La4SiO8 (#62), F_O defect, 8d (0.0, 0.51, 0.26), at the defect's most favourable chemical potentials
functional: r2SCAN with HSE06 band edges
formation energy with the Fermi level at midgap: -0.75 eV

CaBr2·6H2O (#150), Tm_Ca defect, in the growth limit that most favours this defect
functional: r2SCAN+rVV10 with HSE06 band edges
formation energy with the Fermi level at midgap: 1.65 eV

Rb2AgNbS4 (Fddd), Nb vacancy, in the growth that favours it most
functional: r2SCAN+rVV10 with HSE06 band edges
remark: further charges may be stable
formation energy with the Fermi level at midgap: 1.53 eV

ordered AlSb0.125As0.875 (#216), As_Sb defect, in the growth limit that most favours this defect
functional: r2SCAN with HSE06 band edges
remark: Its formation energy is below zero at every Fermi level, so either the crystal takes up this defect in bulk, or a competing phase that would limit it isn't listed
formation energy with the Fermi level at midgap: -0.41 eV